Simulation summary

antiperovskite Sc3AlC (Pm-3m)
functional: r²SCAN + Boltzmann transport with electron-phonon scattering
remark: this method missed its lab check; its Fermi surface is small, so slight doping could change this greatly
phonon contribution to the electrical resistivity at 295 K: 31.8 μΩ-cm
electron mean free path at 295 K, ρλ/ρ_ph: 51.5 nm

Lu/Nb co-substituted Pca2₁ HfO2 (Lu on 12.5% of cation sites, Nb on 12.5% of cation sites), unstressed, a single quasi-random Hf24Lu4Nb4O64 supercell, uniform P reversal in which polar and spacer layers trade places
functional: DFT-r2SCAN
remark: not checked against measurements
ΔE(reversed − initial), same dopant site occupancy: -4.0 meV per formula unit
P_s = ΔP/2 along the c axis: 51.5 μC/cm²

an adlayer of NH on Ir(211), 1.09 nm² cell
functional: RPBE//rev-vdW-DF2
mean formation energy per adsorbate at 14.6 per nm², against NH3(g) and H2(g): 1.22 eV
mean formation energy per adsorbate at 16.4 per nm², against NH3(g) and H2(g): 1.35 eV

a free-standing (001) film of 2 cation layers cut from β (C2/m) Ga2O3, indexed on a 12.2 × 3.0 × 5.8 Å cell, bare
functional: LDA on r²SCAN+rVV10 geometries
remark: not checked against measurements; the film left that phase as it relaxed, and what it became depends on the search
surface excess energy per unit area relative to the parent crystal, averaged over both sides: 1.087 J m-2
energy relative to the bulk β (C2/m) phase: 631.8 meV per cation
magnitude of the vacuum-level offset between the two faces: 0.00 eV

amorphous MoO3 with 4.1 × 10¹⁴ OH/cm² (model of Mo native oxide), reaction C3H9OSi* + H2O → C3H10OSi + OH* at a full inhibitor layer of (dimethylamino)trimethylsilane (bound by SiMe3(NMe2) + H* → SiC3H9* + C2H7N; 2.7 per nm²), 10 Pa gas pressure, 1.46 nm² cell
functional: transition-state theory on HSE06-D3(BJ)//r²SCAN+rVV10
remark: r2SCAN+rVV10 missed its lab check on layers' densities and losses; a higher saddle may lie on the way; one patch of a glass that a learned potential made; the loss may only thin the layer
log10 of the net turnover frequency in s⁻¹ at 150 °C, neglecting competing reactions: 0.5
log10 of the net turnover frequency in s⁻¹ at 250 °C, neglecting competing reactions: 0.5
log10 of the net turnover frequency in s⁻¹ at 350 °C, neglecting competing reactions: 0.6
log10 of the net turnover frequency in s⁻¹ at 450 °C, neglecting competing reactions: 0.6

gas-phase reaction Hf(GeH3)Cl3 → HfCl3 + GeH3
functional: r²SCAN-D4//PBE0-D3(BJ)
remark: not checked against measurements
ΔH_diss(298 K) of the bond: 241.8 kJ mol⁻¹

gas-phase dissociative ionization e⁻ + OSiMe3 → Si(O)Me2 + CH3⁺ + 2 e⁻, parent molecule: trimethylsiloxyl radical
functional: PBE0-D3(BJ)//ωB97X-D3(BJ)
remark: not checked against measurements
minimum energy thermochemically required for the reaction at 0 K: 11.19 eV

In-Ga-Zn oxide (amorphous, 2:1:2 metal atomic ratio), O atom (bonded to 1 In, 1 Ga and 1 Zn; 2.74 Å from the defect) at interstitial H (charge +1; as a hydroxyl; nearest metals Ga at 2.3 Å, Zn at 2.4 Å, Ga at 2.5 Å, Ga at 2.9 Å and In at 3.3 Å)
functional: DFT-r2SCAN
remark: such values missed their lab check; a learned potential made the glass; includes a lasting rearrangement of the glass
electric quadrupole coupling constant C_Q of the O-17 nucleus: 4.53 MHz
quadrupolar asymmetry parameter η_Q: 0.53